Calculated properties

Compound & Symmetry & System & Theory & Remark & Result \\
\hline
hexagonal Al₂PtHf₆ & P6̄2m, No. 189 & - & DFT-r2SCAN & metallic, and in good metals electrons carry most of the heat & electronic contribution to the thermal conductivity (WF law, PBEsol with SOC, 300 K) 7.1 W/m·K; B/G 1.84; P-wave velocity V_P 4.31 km/s; transverse wave speed c_T 2.42 km/s; average speed of sound 2.69 km/s; Debye temperature θ_D 295 K; lower limit of lattice thermal conductivity 0.69 W/m·K \\
K2PuO2Cl4 & C2/m & - & r2SCAN+rVV10 & - & m_e* along b 4.7 m_e \\
tetragonal InSc₂YO & P4/mmm, No. 123 & - & DFT-r2SCAN & - & interband contribution to ε_2 at 0.5 eV 2.3; interband contribution to ε_2 at 0.75 eV 16; interband contribution to ε_2 at 1 eV 16; interband contribution to ε_2 at 1.25 eV 18; interband contribution to ε_2 at 1.5 eV 24; interband contribution to ε_2 at 2 eV 19 \\
Cs3PbPu2O9 & Cm & - & DFT-r2SCAN & - & net spin magnetic moment including spin–orbit interaction 0.91 μB per formula unit \\
cubic Cr₄AuS₈ & F4̄3m, No. 216 & Mössbauer signal from 197Au nuclei & DFT-r2SCAN & - & Mössbauer quadrupole splitting of gold 0.00 mm/s \\
monoclinic ZnNi₂ & C2/m, No. 12 & - & DFT-r2SCAN & - & enthalpy of formation -0.1 eV/atom \\
Rb3Ca2USe6 & C2/m & - & r2SCAN+rVV10 shifted to the HSE06 gap & - & calculated blueshift of the absorption onset from the bandgap 0.37 eV; direct absorption onset at α = 10 μm⁻¹ 2.92 eV; direct absorption coefficient at 589 nm 0.00 per μm; ideal PCE at 0.5 μm absorber thickness (direct transitions only) 6.6 % \\
orthorhombic Ag₂Pd₃Ca₈ & Cmmm, No. 65 & - & DFT-r2SCAN & - & Ca 3d partial density of states at the Fermi level per eV per Ca atom 0.33; Pd 4d partial density of states at the Fermi level per eV per Pd atom 0.077; Ag 4d partial density of states at the Fermi level per eV per Ag atom 0.020 \\
tetragonal Pa₂KCs₂O₇ & I4/mmm, No. 139 & - & DFT-HSE06 & - & calculated band gap 0.1 eV \\
hexagonal Rh₂BiTe₂ & P6₃/mmc, No. 194 & - & r2SCAN+rVV10 & - & density of states at the Fermi level with spin-orbit coupling 0.41 per eV per atom \\
orthorhombic In₄Pd₂Ba & Pnma, No. 62 & - & DFT-r2SCAN & - & Ba 5p electron count per atom (filled states) 5.9; Ba 5p-band center vs. E_F (occupied states) -13.76 eV; Pd 4d electron count per atom (filled states) 9.4; Pd 4d-band center vs. E_F (occupied states) -3.08 eV; In 5s electron count per atom (filled states) 1.2; In 5s-band center vs. E_F (occupied states) -5.45 eV \\
monoclinic RuLi₄O₅ & C2/c, No. 15 & - & DFT-HSE06 & - & calculated direct gap E_g^dir 2.71 eV \\
monoclinic C₈H₁₀N₄OS₂ & P2₁, No. 4 & - & DFT-HSE06 & - & calculated direct gap E_g^dir 2.35 eV; calculated band gap with SOC 2.35 eV \\
hexagonal VAlLa₃Se₇ & P6₃, No. 173 & - & r2SCAN+rVV10 & - & energy separation to the next valence band of the same spin 0.18 eV \\
Cs4InSbBr12 & P4/mmm & - & r2SCAN+rVV10 & - & density-of-states mass of conduction electrons 0.49 m_e; conduction band effective density of states N_c at 300 K 8.5e+18 cm⁻³; energy distance from the lowest conduction band to the next 2.93 eV; hole effective mass m_p* 1.7 m_e; hole DOS effective mass 2.6 m_e; effective valence band density of states (300 K) 1.1e+20 cm⁻³ \\
Ba3Zn2 & P4/mmm & - & DFT-r2SCAN & - & Ba 5d partial density of states at the Fermi level per eV per Ba atom 0.98; Zn 3d partial density of states at the Fermi level per eV per Zn atom 0.005 \\
phosphammite (N₂H₉PO₄) & - & - & r2SCAN+rVV10 & - & elastic constant C11 42.1 GPa; elastic constant C12 21.5 GPa; elastic constant C13 12.3 GPa; elastic constant C22 62.9 GPa; elastic constant C23 11.5 GPa; elastic constant C33 24.2 GPa \\
orthorhombic Pd₆Sc₅Y & Cmmm, No. 65 & - & DFT-r2SCAN & - & Bader volume averaged over Y sites 14.7 Å3; Bader volume averaged over Sc sites 11.1 Å3; Bader volume averaged over Pd sites 25.3 Å3 \\
orthorhombic ZnNi₅ & Cmmm, No. 65 & - & DFT-r2SCAN & - & unscreened plasma frequency 5.38 eV; v_F,rms 3.56 ×10⁵ m/s; interconnect figure of merit ρλ 8.14 ×10⁻¹⁶ Ω m²; minimum plasma energy ħω_p 5.13 eV; largest intraband plasma frequency 5.52 eV; resistivity–mean free path product along the best axis 7.37 ×10⁻¹⁶ Ω m² \\
tetragonal AgMg₄Ca₅ & P4/mmm, No. 123 & - & DFT-r2SCAN & - & Ag 4d electron count per atom (filled states) 9.9; Ag 4d-band center vs. E_F (occupied states) -4.83 eV \\
tetragonal Ir₂NbMg & P4/mmm, No. 123 & - & DFT-r2SCAN & - & average Bader charge of Mg 1.61 e; average Bader charge of Nb 1.48 e; average Bader charge of Ir -1.54 e \\
orthorhombic CuHf₂BaAs₄ & Cmcm, No. 63 & - & DFT-r2SCAN & - & volume-specific absorption cross-section σ_abs/V of a small sphere in H₂O (400–700 nm) 15 μm²/μm³; volume-specific absorption cross-section σ_abs/V of a small sphere in H₂O (700–1350 nm) 5.5 μm²/μm³ \\
orthorhombic Ga₂MgLiBr₅ & Cmc2₁, No. 36 & - & r2SCAN+rVV10 shifted to the HSE06 gap & - & direct absorption onset at α = 1 μm⁻¹ 3.39 eV; calculated blueshift of the absorption onset from the bandgap 0.50 eV; direct absorption onset at α = 10 μm⁻¹ 3.86 eV; direct absorption coefficient at 589 nm 0.00 per μm; ideal PCE at 0.5 μm absorber thickness (direct transitions only) 1.5 % \\
triclinic ScKGe₂Br₈ & P1̄, No. 2 & - & r2SCAN+rVV10 & - & effective mass of electrons at an angle of 6° to [11̄1̄] 0.67 m_e; effective mass of electrons at an angle of 25° to [111] 2.0 m_e; effective mass of electrons at an angle of 7° to [011̄] 28 m_e \\